When a free-standing 1.17 nm thick (001) film of TaAs (I41md) (8 atomic layers, unlike faces with the top one Ta-terminated, with 8.4 H atoms/nm² adsorbed in an ordered layer on the top face) is calculated with r2SCAN meta-GGA (remark: this method missed its lab check on elements' work functions), the (Φ_top + Φ_bottom)/2 is 5.23 eV.

When interstitial H (charge -1; 1.4 Å into the amorphous SiO2 from the Si/SiO2 interface at the channel's upper face; nearest its centre are H at 0.0 Å, Si at 1.5 Å and O at 2.4 Å) in a stack of HfO2/SiO2 on Si(001) is calculated with PBEsol on HSE06 geometries (remark: atoms' shifts narrowly missed their lab check; one small model of the interface), the defect-induced O 1s core-level binding-energy shift without final-state effects, for an individual atom 4.1 Å from the defect centre is -0.18 eV, the defect-induced O 1s core-level binding-energy shift without final-state effects, for an individual atom 4.2 Å from the defect centre is -0.01 eV and the defect-induced Si 2p core-level binding-energy shift without final-state effects, for an individual atom 4.2 Å from the defect centre is -0.19 eV.

We ran r²SCAN ΔSCF on HSE06 geometries on an O atom (bonded to 2 Si at 1.60 to 1.73 Å with an angle of 137°; 3.7 Å from the defect's centre; 0.2 Å into the amorphous SiO2 from the interface) at a regular Si-Si bond with added H (charge -1; 0.3 Å into the amorphous SiO2 from the interface) in a stack of SiO2 on Si(001) (remark: atoms' shifts narrowly missed their lab check; one small model of the interface; the passivant doesn't stay bonded at the defect) and found that its O 1s chemical shift relative to the same atom in the absence of the defect is -1.23 eV.

We ran PBE0-D3(BJ) on r²SCAN+rVV10 geometries on one Ar atom in a-Ga2O3 (at one cell's bottleneck, centred 2.05 Å from the nearest atom of the undisturbed glass, closest contact Ar to Ga 2.48 Å) (remark: not checked against measurements; a learned potential made the glass; bonds of the glass change; one of the path's saddles is unconfirmed, so the barrier may be too low; a lower path may be missing) and found that its Ea for permeation (highest transition state on the easiest route through the glass vs. the free gas) is 4.18 eV and its bottleneck energy of the easiest diffusion path through the glass, relative to the most stable site is 3.35 eV.

When the gas-phase dissociative electron attachment e⁻ + AsH(NEtMe)2 → AsH(NEtMe) + NEtMe⁻ is calculated with B2GP-PLYP-D3(BJ)//ωB97X-D3(BJ) (remark: not checked against measurements), the reaction threshold energy from thermochemistry at 0 K is 1.71 eV.

We ran binary-encounter-Bethe (BEB) theory on G0W0 levels//ωB97X-D3(BJ) on gaseous ScPhCl2 (name: dichloro(phenyl)scandium) (remark: not checked against measurements) and found that its k_ion (Maxwellian electrons, kBT = 2 eV) is 6.8e-16 m³/s, its k_ion (Maxwellian electrons, kBT = 3 eV) is 5.6e-15 m³/s, its k_ion (Maxwellian electrons, kBT = 5 eV) is 3.6e-14 m³/s and its k_ion (Maxwellian electrons, kBT = 10 eV) is 1.8e-13 m³/s.

When one triplet O2 molecule in a-MgSiO3 (at one cell's bottleneck, in a ring of 3 Mg, 2 Si and 5 O atoms, centred 1.54 Å from the nearest atom of the undisturbed glass, closest contact O to Mg 1.97 Å, at the transition state) is calculated with r²SCAN+rVV10 (remark: a learned potential made the glass; bonds of the glass change; the search can miss sites where the gas takes an electron or reacts; the gas is partly an ion, which semilocal DFT favours; a lower path may be missing), the highest harmonic frequency from the guest-only partial Hessian is 1350 1/cm, the 2nd highest harmonic eigenfrequency of the guest with the glass immobilised is 480 1/cm, the harmonic vibrational frequency of the guest's 3rd highest mode with the glass atoms frozen is 430 1/cm, the 4th highest harmonic vibrational wavenumber of the guest in the rigid glass is 270 1/cm and the 5th highest harmonic vibrational wavenumber of the guest in the rigid glass is 240 1/cm.

When the reaction Al-O + H2 → Al-H + H-O of one molecule with one Al-O bond in a-LaAlO3 (at one 1.76 Å bond picked for a low transition state, with the attacked Al bonded to 4 O, and the leaving O to 1 Al and 3 La at angles of 84°, 123° and 131° to the bond) is calculated with r²SCAN+rVV10 (remark: this method missed its lab check on reaction energies; a learned potential made the glass; other bonds change too; the search is unsure in glasses with a metal; the attacked bond doesn't fully break), the Gibbs free energy of reaction at 25 °C with each gas at 1 bar is 0.85 eV, the Gibbs free energy of reaction at 400 °C with each gas at 1 bar is 1.36 eV and the Gibbs free energy of reaction at 900 °C with each gas at 1 bar is 2.04 eV.

When Al on Hf's site next to F on O's site in HfZrO4 (Pc) (polar orthorhombic phase, Hf and Zr in alternate (001) planes, charge -1, spin 1/2, on the O site with 2 Hf and 1 Zr at a mean 2.11 Å, about C1 symmetry) is calculated with DD-PBE0 on HSE06 geometries, the total spin population on the Al atoms is 0.00 electrons, the total spin population on the F atoms is 0.01 electrons, the total spin population on the Hf atoms is 0.12 electrons, the total spin population on the O atoms is 0.30 electrons and the total spin population on the Zr atoms is 0.57 electrons.

We ran RPBE-D3(0) on r²SCAN+rVV10 geometries on one He atom on free-standing pristine monolayer 1H-MoSe2 (remark: r2SCAN+rVV10 missed its lab check on the few such cases measured; partly strain, at r2SCAN+rVV10's lattice constant) and found that its potential energy at the permeation saddle point relative to infinite gas–sheet separation is 4.70 eV, its diffusion barrier through the sheet, starting from the physisorption site is 4.72 eV and its maximum energy along the penetration path relative to the in-pore well is 0.15 eV.

When an ordered monolayer of the carboxylic acid C9H18O2 (R-COOH → RCOO* + ½ H2, R = octyl) on bare (110)-oriented tungsten surface (4.72 molecules per nm², 1 per cell) is calculated with r²SCAN+rVV10 on rev-vdW-DF2 geometries (remark: this kind of calculation missed its lab check; such changes were mostly too negative; a carboxylate has bent over, and binds through its carbon too), the ΔWF upon coating is -1.29 eV.

When an isolated Zr atom adsorbed at the B-type ledge of Ir(111) (triangular microfacet geometry) is calculated with r²SCAN+rVV10 (remark: this method missed its lab check on barriers), the hop barrier for an adatom attached at the step's foot, moving along the step is 0.570 eV.

We ran rev-vdW-DF2 on the band of the torsion of OH bonded to Si (mixed with the antisymmetric Ru-C stretch of C bonded to O and Ru; one mode per cell) at the reacting site after the step Ru(chd)(CO)3 → Ru(chd)(CO)2* + CO (chd = 1,3-cyclohexadiene) on (101)-oriented alpha-cristobalite SiO2 with 4.9 Q3 Si-OH surface sites per nm² (1.6 nm² cell) (remark: such values missed their lab check in r2SCAN+rVV10; the product may have lower forms) and found that its harmonic frequency is 522 1/cm.

We ran RPBE//rev-vdW-DF2 on the surface step SiH3N(CH3)2(ads) → N(CH3)2(ads) + SiH3(ads) on Ni/Si-terminated NiSi(111) with a preadsorbed iPr-amd coverage of 1.3 nm⁻² (1.54 nm² cell, iPr-amd: N,N'-diisopropylacetamidinate) (remark: only an estimate, as no saddle converged) and found that its saddle-point energy with respect to the gaseous reactant is 1.35 eV.

We ran PBE0-D3(BJ)//ωB97X-D3(BJ) on the product complex for the gas-phase ligand-exchange reaction Ga(C2H5)(CH3)2 + Zn(C2H5)2 → Ga(C2H5)2(CH3) + Zn(C2H5)(CH3) (singlet) (remark: not checked against measurements) and found that its ΔH_298 with respect to the isolated reactants is -33.0 kJ/mol.

When a free-standing (110) slab, 0.42 nm thick, of OsSi (Pm-3m, cubic) (2 atomic layers) is calculated with RPBE on rescaled r²SCAN geometries (remark: this method missed its lab check on elements' work functions), the workfunction ϕ is 4.97 eV.

When solid Ru(C5Me5)(CO)2Cl (molecular crystal, space group P-1, 2 formula units per primitive cell, an ordered model of a disordered crystal) is calculated with r²SCAN-D4//rev-vdW-DF2 (remark: the same calculation in rev-vdW-DF2 missed its lab check on differences between like compounds; melting and decomposition are ignored; this method overstates metal-organics' vapor pressures, on average over tenfold), the log10 vapour pressure (Pa) at 25 °C is -1.3, the log10 vapour pressure (Pa) at 75 °C is 1.2, the log10 vapour pressure (Pa) at 125 °C is 3.1, the log10 vapour pressure (Pa) at 175 °C is 4.6 and the sublimation temperature T_sub at a vapour pressure of 1 mmHg is 370 K.

We ran HSE06 on r²SCAN geometries on an O atom (bonded to 1 In and 2 Ga at 1.82 to 2.07 Å) in amorphous In-Ga-O with In:Ga = 1:2 (defect-free, quenched sample 8) (remark: such values missed their lab check; a learned potential made the glass) and found that its ¹⁷O C_Q is 5.82 MHz.

When the gas-phase reaction Ta(CH3)2Cl3 + HCl → Ta(CH3)Cl4 + CH4 is calculated with CCSD(T)//ωB97X-D3(BJ) (remark: the same calculation in ωB97M-V missed its lab check on transition metals' reaction enthalpies), the ΔH_rxn at 298 K is -137.9 kJ/mol.

We ran TASK on r²SCAN+rVV10 geometries on a shorted capacitor of tetragonal (P4mm) BaTiO3 (001) on SrO-ended SrRuO3(001) and under Pt(001) (17 cation planes thick, ending in TiO2, cubic perovskite SrRuO3 and fcc Pt strained to fit the film, abrupt single-domain model, polarized away from the top interface, reached by spontaneous reversal from the opposite polarity) (remark: the same calculation in HSE06 missed its lab check; sensitive to spin; a band edge is near the Fermi level in r2SCAN+rVV10, so carriers may spill into the film) and found that its n-type SBH (polarization away from the interface) is 0.54 eV, its conduction-band offset from the electrode Fermi level (P toward the interface) is 0.32 eV, its Φp (P pointing away from the interface) is 2.08 eV and its p-type Schottky barrier with polarisation pointing towards the interface is 2.30 eV.

We ran HSE06-D3(BJ)//r²SCAN+rVV10 on the etch step (*Si)2(*SiCl)SiCl + FNO(g) → (*Si)(*SiCl)SiClF + *Si(NO) (FNO breaking the Si-Si back bond) on Si(100)-(2×1):Cl with one Cl per dimer atom (1.18 nm² cell) (remark: not checked against measurements; other bonds change too) and found that its energy of the product state with respect to the non-interacting reactants is -5.47 eV.

When the aqueous cleavage of the Ge-Ge bond of GeH(GeH3)(OH)-GeH3 (a cluster model of germanium) by water (helped by H3PO4) (3 further explicit waters, etchant at 1 mol/L, direct path with no adduct) is calculated with LC-ωPBE-D3(BJ)/SMD//B3LYP-D4 (remark: this method missed its lab check), the free energy of the pre-reaction complex with respect to the isolated reactants at 25 °C is 20.5 kJ/mol, the Gibbs energy change ΔG at 25 °C on going from the separate reactants to the first transition state (in which Ge–O forms, Ge–Ge breaks and H is transferred) is 160.7 kJ/mol, the relative Gibbs energy ΔG of the intermediate (bond cleaved, incoming group bound to the central atom, 25 °C, separated reactants as zero) is 153.2 kJ/mol and the G_rel of the product complex (25 °C, reference: infinitely separated reactants) is 13.3 kJ/mol.

When aqueous Ge-O scission with F⁻ as the etching species (Ge(OGeH3)2(OH)-OGeH3 cluster for GeO2) (3 further explicit waters, etchant at 1 mol/L, associative path) is calculated with PBE0-D3(BJ)/SMD//B3LYP-D4 (remark: this method missed its lab check), the G_rel of the product complex (25 °C, reference: infinitely separated reactants) is 29.5 kJ/mol.

We ran HSE06 hybrid DFT on a complex of a hydrogen interstitial and a substitutional hafnium impurity at the aluminum site in θ-Al2O3 (C2/m, monoclinic) (charge -1, spin 1/2, on the Al site with 6 O at a mean 1.93 Å, about Cs symmetry, nucleus: Hf with 1 H at 1.96 Å and 6 O at 2.03 to 2.30 Å, part of the defect and with the most spin) (remark: hardly checked against measurements for such a metal; the orbital term is left out, and may be large; the isotropic part lacks core polarization) and found that its principal component of A(¹⁷⁷Hf) with the smallest absolute value is 69.2 MHz, its principal component of A(¹⁷⁷Hf) with the second-largest magnitude is 95.6 MHz and its largest-magnitude principal value of the ¹⁷⁷Hf hyperfine tensor is 118 MHz.